Relaxed structures from a DFT study of S on P's site at the In core of the Lomer edge dislocation in InP (F-43m)

They can include metastable forms and reference structures, such as a clean host or a free molecule. Learned potentials proposed many of the starting structures, and made any amorphous part.

The defect in the dipole's cell (In280P279S, charge +1), relaxed in r2SCAN:
560
Lattice="20.6708 -20.9767 -2.0937 20.6722 20.9767 2.0832 0 0 16.707" pbc="T T T"
In 20.702 -18.762 -0.003
P 22.868 -17.263 -0.008
P 18.73 -17.208 -0.005
In 21.261 -12.774 -0.006
In 25.397 -12.801 -0.005
In 17.205 -12.642 -0.004
In 13.133 -12.446 -0.004
P 23.348 -11.265 -0.006
P 27.554 -11.346 -0.007
P 19.283 -11.201 -0.005
P 11.022 -11.095 -0.003
P 15.23 -11.092 -0.004
In 8.952 -6.928 -0.002
In 13.086 -6.908 -0.004
In 17.188 -6.831 -0.004
In 21.203 -6.742 -0.005
In 25.358 -6.736 -0.007
In 29.583 -6.651 -0.007
In 33.802 -6.653 -0.008
P 11.009 -5.526 -0.003
P 6.93 -5.445 -0.002
P 15.107 -5.431 -0.003
P 19.127 -5.229 -0.005
P 23.238 -5.227 -0.006
P 27.416 -5.176 -0.007
P 35.969 -5.177 -0.009
P 31.693 -5.062 -0.008
In 9.656 -1.241 -0.003
In 12.409 -1.203 -0.003
In 5.563 -0.985 -0.001
In 16.34 -0.854 -0.004
In 1.549 -0.776 -0.001
In 20.485 -0.77 -0.005
In 24.692 -0.736 -0.006
In 38.695 -0.737 -0.01
In 28.972 -0.647 -0.007
In 34.417 -0.647 -0.009
P 20.228 -20.209 2.083
In 23.123 -15.785 2.083
In 19 -15.741 2.084
P 21.112 -14.252 2.082
P 25.286 -14.321 2.076
P 17.117 -14.078 2.084
In 19.295 -9.754 2.084
In 23.364 -9.761 2.082
In 27.548 -9.795 2.082
In 11.023 -9.693 2.086
In 15.214 -9.687 2.084
P 8.921 -8.326 2.088
P 13.117 -8.316 2.083
P 17.271 -8.252 2.084
P 25.452 -8.257 2.082
P 21.315 -8.221 2.083
P 29.622 -8.207 2.081
In 10.999 -4.109 2.078
In 7.067 -4.044 2.089
In 14.974 -4.011 2.08
In 18.901 -3.769 2.084
In 23.019 -3.741 2.083
In 27.265 -3.663 2.082
In 36.119 -3.664 2.08
In 31.692 -3.511 2.081
P 12.958 -2.57 2.079
P 9.039 -2.546 2.088
P 5.244 -2.32 2.131
P 16.789 -2.283 2.086
P 20.883 -2.223 2.083
P 25.05 -2.208 2.082
P 38.336 -2.207 2.079
P 29.367 -2.116 2.081
P 34.021 -2.116 2.08
In 13.573 2.001 2.091
In 8.554 2.078 2.147
In 4.216 2.179 2.101
In 17.845 2.179 2.085
In 22.019 2.212 2.083
In 26.109 2.25 2.082
In 37.283 2.252 2.079
In 29.92 2.761 2.081
In 33.471 2.762 2.081
P 11.035 3.216 2.079
P 6.472 3.603 2.069
P 15.597 3.616 2.086
P 19.862 3.717 2.084
P 23.992 3.766 2.083
P 27.813 4.073 2.081
P 35.579 4.074 2.08
P 31.696 4.476 2.08
In 8.946 8.021 2.09
In 13.101 8.013 2.087
In 17.321 8.171 2.085
In 21.455 8.2 2.083
In 25.509 8.328 2.082
In 29.586 8.529 2.081
P 11.025 9.609 2.086
P 15.162 9.626 2.085
P 19.37 9.711 2.084
P 23.433 9.773 2.082
P 27.484 9.878 2.081
In 25.522 14.132 2.082
In 17.353 14.236 2.084
In 21.503 14.224 2.083
P 19.474 15.747 2.084
P 23.583 15.735 2.083
In 20.698 -18.762 4.173
P 22.858 -17.26 4.171
P 18.726 -17.208 4.172
In 21.261 -12.775 4.171
In 25.399 -12.808 4.168
In 17.205 -12.642 4.172
In 13.133 -12.445 4.173
P 23.35 -11.268 4.168
P 27.554 -11.35 4.169
P 19.283 -11.202 4.171
P 11.023 -11.094 4.174
P 15.23 -11.092 4.172
In 8.955 -6.923 4.177
In 13.085 -6.905 4.168
In 17.186 -6.829 4.17
In 21.203 -6.743 4.172
In 25.358 -6.737 4.17
In 29.583 -6.652 4.17
In 33.802 -6.653 4.169
P 11.011 -5.519 4.166
P 6.934 -5.442 4.182
P 15.107 -5.427 4.169
P 19.127 -5.23 4.172
P 23.239 -5.227 4.171
P 27.416 -5.177 4.17
P 35.97 -5.177 4.168
P 31.693 -5.062 4.169
In 9.668 -1.22 4.187
In 12.404 -1.227 4.177
In 16.333 -0.851 4.175
In 1.559 -0.771 4.179
In 5.722 -0.838 4.189
In 20.484 -0.769 4.172
In 24.692 -0.736 4.171
In 38.695 -0.736 4.167
In 28.972 -0.647 4.17
In 34.416 -0.647 4.168
P 7.945 0.617 4.164
P 14.118 0.614 4.179
P 3.751 0.736 4.181
P 18.298 0.736 4.173
P 22.49 0.767 4.171
P 26.705 0.828 4.17
P 36.685 0.83 4.167
P 30.579 1.378 4.169
P 32.812 1.379 4.169
In 11.023 4.815 4.186
In 6.662 5.102 4.176
In 15.397 5.105 4.177
In 19.597 5.191 4.173
In 23.717 5.232 4.171
In 27.699 5.508 4.17
In 35.691 5.509 4.168
In 31.695 5.83 4.169
P 8.922 6.445 4.173
P 13.127 6.441 4.172
P 17.439 6.664 4.173
P 21.608 6.725 4.172
P 25.6 6.896 4.17
P 29.59 7.138 4.169
P 33.8 7.139 4.168
In 11.023 11.171 4.176
In 15.166 11.177 4.174
In 19.35 11.211 4.173
In 23.418 11.217 4.171
In 27.498 11.279 4.17
P 17.263 12.717 4.173
P 25.443 12.719 4.172
P 13.094 12.769 4.174
P 21.399 12.752 4.173
In 19.689 17.231 4.172
In 23.787 17.182 4.178
P 21.828 18.752 4.173
P 20.227 -20.209 6.26
In 23.121 -15.783 6.259
In 18.999 -15.74 6.26
P 25.281 -14.316 6.258
P 21.109 -14.25 6.26
P 17.116 -14.076 6.261
In 19.295 -9.754 6.26
In 23.366 -9.765 6.259
In 27.548 -9.798 6.258
In 11.025 -9.691 6.263
In 15.214 -9.686 6.259
P 8.923 -8.325 6.265
P 13.118 -8.312 6.257
P 17.271 -8.251 6.259
P 25.452 -8.259 6.258
P 21.317 -8.224 6.259
P 29.622 -8.209 6.257
In 11.02 -4.124 6.264
In 7.065 -4.018 6.265
In 14.985 -4.017 6.262
In 18.904 -3.768 6.261
In 23.021 -3.741 6.259
In 27.265 -3.663 6.258
In 36.121 -3.664 6.256
In 31.693 -3.511 6.257
P 9.068 -2.571 6.264
P 12.974 -2.579 6.264
P 5.257 -2.28 6.266
P 16.794 -2.282 6.262
P 20.886 -2.223 6.26
P 25.051 -2.208 6.259
P 38.337 -2.208 6.255
P 29.367 -2.116 6.258
P 34.021 -2.116 6.256
In 8.513 2.018 6.266
In 13.55 2.009 6.265
In 4.209 2.185 6.27
In 17.84 2.18 6.261
In 22.018 2.212 6.26
In 26.108 2.25 6.259
In 37.281 2.252 6.256
In 29.919 2.761 6.257
In 33.47 2.762 6.257
P 11.025 3.208 6.263
P 6.461 3.609 6.262
P 15.591 3.611 6.262
P 19.86 3.716 6.26
P 23.991 3.766 6.259
P 27.812 4.073 6.258
P 35.577 4.074 6.256
P 31.695 4.476 6.257
In 8.944 8.014 6.265
In 13.101 8.01 6.263
In 17.321 8.171 6.262
In 21.455 8.2 6.26
In 25.509 8.329 6.259
In 29.586 8.53 6.258
P 11.023 9.605 6.262
P 15.162 9.625 6.261
P 19.37 9.711 6.262
P 23.434 9.773 6.26
P 27.484 9.878 6.259
In 25.526 14.137 6.26
In 17.354 14.237 6.262
In 21.506 14.226 6.263
P 19.475 15.748 6.261
P 23.584 15.736 6.27
In 20.698 -18.762 8.347
P 22.858 -17.26 8.347
P 18.726 -17.208 8.348
In 21.26 -12.774 8.348
In 25.399 -12.808 8.348
In 17.204 -12.64 8.349
P 23.349 -11.268 8.349
P 27.554 -11.35 8.347
P 19.282 -11.2 8.349
P 15.229 -11.088 8.35
In 13.093 -6.913 8.35
In 17.191 -6.832 8.349
In 21.205 -6.744 8.347
In 25.359 -6.737 8.346
In 29.583 -6.652 8.345
In 33.803 -6.652 8.345
P 15.113 -5.434 8.35
P 19.13 -5.231 8.348
P 23.24 -5.227 8.347
P 27.417 -5.177 8.346
P 35.97 -5.177 8.344
P 31.694 -5.062 8.345
In 16.328 -0.849 8.349
In 20.483 -0.769 8.348
In 24.692 -0.736 8.347
In 38.696 -0.735 8.344
In 28.971 -0.647 8.346
In 34.416 -0.647 8.345
P 14.114 0.616 8.35
P 18.296 0.735 8.348
P 22.49 0.766 8.348
P 26.705 0.828 8.347
P 36.685 0.829 8.344
P 30.578 1.378 8.346
P 32.811 1.379 8.345
In 15.395 5.104 8.35
In 19.596 5.19 8.349
In 23.717 5.231 8.348
In 27.699 5.508 8.346
In 35.69 5.51 8.345
In 31.695 5.83 8.346
P 17.438 6.663 8.349
P 21.608 6.725 8.348
P 25.6 6.896 8.347
P 29.59 7.138 8.346
P 33.8 7.14 8.345
In 23.42 11.218 8.348
In 27.499 11.281 8.347
P 17.263 12.717 8.35
P 25.444 12.72 8.349
In 19.694 17.235 8.349
In 23.814 17.211 8.35
P 21.832 18.754 8.35
In 13.134 -12.445 8.35
P 11.024 -11.093 8.351
In 8.952 -6.918 8.351
P 11.02 -5.532 8.351
P 6.933 -5.435 8.351
In 9.66 -1.219 8.35
In 12.397 -1.224 8.351
In 1.563 -0.766 8.353
In 5.726 -0.844 8.352
P 7.939 0.62 8.351
P 3.754 0.734 8.353
In 11.024 4.809 8.351
In 6.656 5.106 8.352
P 8.921 6.443 8.351
P 13.126 6.441 8.35
In 11.022 11.169 8.351
In 15.166 11.176 8.35
In 19.35 11.212 8.35
P 13.094 12.768 8.35
P 21.4 12.752 8.351
P 20.228 -20.209 10.436
In 23.123 -15.785 10.435
In 19 -15.74 10.436
P 21.112 -14.251 10.437
P 25.286 -14.321 10.44
P 17.117 -14.076 10.437
In 19.295 -9.753 10.438
In 23.364 -9.761 10.435
In 27.548 -9.795 10.433
In 11.025 -9.691 10.439
In 15.214 -9.686 10.44
P 8.923 -8.325 10.438
P 13.118 -8.312 10.443
P 17.271 -8.25 10.44
P 25.452 -8.257 10.435
P 21.315 -8.222 10.437
P 29.622 -8.207 10.434
In 11.02 -4.124 10.438
In 7.065 -4.018 10.437
In 14.985 -4.017 10.438
In 18.904 -3.768 10.436
In 23.021 -3.741 10.435
In 27.266 -3.663 10.434
In 36.121 -3.664 10.433
In 31.693 -3.511 10.434
P 9.068 -2.571 10.436
P 12.974 -2.579 10.438
P 5.257 -2.281 10.438
P 16.794 -2.282 10.436
P 20.886 -2.223 10.436
P 25.051 -2.208 10.435
P 38.337 -2.208 10.432
P 29.367 -2.116 10.434
P 34.021 -2.116 10.433
In 8.513 2.019 10.437
In 13.55 2.009 10.435
In 4.209 2.185 10.436
In 17.84 2.18 10.436
In 22.018 2.211 10.436
In 26.108 2.25 10.436
In 37.281 2.252 10.432
In 29.92 2.761 10.434
In 33.47 2.762 10.434
P 11.025 3.208 10.438
P 6.461 3.609 10.441
P 15.591 3.611 10.437
P 19.86 3.716 10.437
P 23.991 3.765 10.436
P 27.812 4.073 10.435
P 35.577 4.074 10.433
P 31.695 4.476 10.434
In 8.944 8.014 10.437
In 13.101 8.01 10.437
In 17.321 8.171 10.437
In 21.456 8.2 10.436
In 25.51 8.329 10.435
In 29.587 8.531 10.434
P 11.023 9.605 10.439
P 15.162 9.625 10.438
P 19.369 9.71 10.437
P 23.434 9.772 10.436
P 27.485 9.879 10.435
In 25.527 14.143 10.435
In 17.356 14.238 10.438
In 21.512 14.234 10.437
P 19.477 15.749 10.437
P 23.59 15.748 10.436
In 20.702 -18.762 12.522
P 22.867 -17.263 12.526
P 18.73 -17.208 12.525
In 21.261 -12.773 12.525
In 25.398 -12.801 12.522
In 17.205 -12.642 12.526
In 13.133 -12.445 12.527
P 23.348 -11.265 12.524
P 27.554 -11.346 12.523
P 19.283 -11.201 12.526
P 11.023 -11.094 12.527
P 15.23 -11.092 12.527
In 8.955 -6.923 12.526
In 13.085 -6.905 12.532
In 17.186 -6.828 12.528
In 21.203 -6.742 12.525
In 25.359 -6.736 12.523
In 29.583 -6.651 12.522
In 33.802 -6.652 12.521
P 11.011 -5.519 12.536
P 6.934 -5.442 12.521
P 15.107 -5.427 12.531
P 19.127 -5.23 12.525
P 23.239 -5.227 12.524
P 27.417 -5.176 12.523
P 35.97 -5.177 12.521
P 31.693 -5.061 12.522
In 9.668 -1.22 12.514
In 12.404 -1.227 12.524
In 16.333 -0.851 12.523
In 1.559 -0.771 12.527
In 5.721 -0.839 12.515
In 20.484 -0.769 12.525
In 24.692 -0.736 12.524
In 38.695 -0.736 12.52
In 28.972 -0.647 12.523
In 34.416 -0.647 12.521
P 7.945 0.617 12.538
P 14.118 0.614 12.521
P 3.751 0.736 12.525
P 18.298 0.735 12.524
P 22.49 0.766 12.524
P 26.705 0.828 12.524
P 36.685 0.83 12.52
P 30.579 1.378 12.522
P 32.812 1.379 12.522
In 11.024 4.815 12.515
In 6.662 5.102 12.527
In 15.397 5.105 12.523
In 19.597 5.19 12.524
In 23.717 5.231 12.524
In 27.7 5.508 12.523
In 35.691 5.509 12.521
In 31.696 5.83 12.522
P 8.922 6.445 12.529
P 13.127 6.441 12.528
P 17.439 6.663 12.525
P 21.608 6.725 12.525
P 25.6 6.896 12.523
P 29.59 7.138 12.522
P 33.801 7.139 12.521
In 11.023 11.172 12.526
In 15.166 11.177 12.526
In 19.35 11.212 12.524
In 23.419 11.218 12.523
In 27.499 11.281 12.523
P 17.263 12.717 12.526
P 25.444 12.72 12.521
P 13.095 12.769 12.527
P 21.4 12.752 12.521
In 19.694 17.235 12.525
In 23.814 17.211 12.522
P 21.832 18.754 12.523
P 20.23 -20.205 14.613
In 23.124 -15.784 14.613
In 19.001 -15.741 14.613
P 21.112 -14.251 14.613
P 25.281 -14.312 14.612
P 17.118 -14.078 14.614
In 19.295 -9.754 14.614
In 23.364 -9.76 14.612
In 27.549 -9.794 14.611
In 11.023 -9.693 14.616
In 15.215 -9.687 14.615
P 8.921 -8.326 14.615
P 13.117 -8.315 14.617
P 17.271 -8.251 14.615
P 25.452 -8.257 14.612
P 21.315 -8.221 14.613
P 29.622 -8.206 14.611
In 10.999 -4.109 14.623
In 7.068 -4.044 14.613
In 14.974 -4.011 14.62
In 18.901 -3.768 14.613
In 23.019 -3.741 14.613
In 27.265 -3.663 14.611
In 36.119 -3.664 14.61
In 31.692 -3.511 14.611
P 12.959 -2.57 14.623
P 9.039 -2.546 14.612
P 5.244 -2.32 14.574
P 16.789 -2.282 14.613
P 20.883 -2.223 14.613
P 25.05 -2.208 14.612
P 38.336 -2.207 14.608
P 29.367 -2.116 14.611
P 34.021 -2.116 14.61
In 13.572 2.001 14.608
In 8.552 2.076 14.556
In 4.216 2.179 14.604
In 17.845 2.179 14.612
In 22.019 2.211 14.613
In 26.109 2.25 14.612
In 37.283 2.252 14.608
In 29.921 2.761 14.611
In 33.471 2.762 14.61
P 11.034 3.216 14.622
P 6.471 3.604 14.634
P 15.597 3.616 14.613
P 19.862 3.717 14.614
P 23.992 3.766 14.613
P 27.813 4.073 14.611
P 35.579 4.074 14.61
P 31.696 4.476 14.61
In 8.946 8.021 14.612
In 13.102 8.013 14.614
In 17.321 8.171 14.614
In 21.455 8.2 14.613
In 25.509 8.329 14.612
In 29.586 8.53 14.611
P 11.025 9.608 14.615
P 15.163 9.626 14.615
P 19.37 9.711 14.613
P 23.434 9.773 14.611
P 27.484 9.878 14.611
In 25.526 14.137 14.61
In 17.354 14.237 14.614
In 21.506 14.226 14.61
P 19.475 15.748 14.613
P 23.584 15.736 14.602
P 14.127 0.623 16.703
P 3.758 0.749 16.706
S 7.911 0.657 16.705
P 18.299 0.737 16.702
P 22.491 0.767 16.701
P 26.705 0.828 16.701
P 36.687 0.83 16.697
P 30.58 1.378 16.699
P 32.813 1.38 16.699
In 11.022 4.827 16.704
In 6.662 5.126 16.705
In 15.397 5.105 16.703
In 19.597 5.191 16.702
In 23.717 5.232 16.701
In 27.699 5.508 16.7
In 35.691 5.509 16.698
In 31.695 5.83 16.699
P 13.128 6.444 16.704
P 8.924 6.456 16.705
P 17.439 6.664 16.703
P 21.608 6.725 16.702
P 25.6 6.896 16.7
P 29.59 7.138 16.699
P 33.8 7.139 16.698
In 11.023 11.172 16.704
In 15.166 11.177 16.703
In 19.35 11.211 16.702
In 23.418 11.217 16.7
In 27.498 11.279 16.699
P 17.263 12.717 16.703
P 25.443 12.719 16.698
P 13.094 12.769 16.704
P 21.399 12.752 16.7
In 19.689 17.231 16.702
In 23.788 17.182 16.694
P 21.828 18.752 16.699
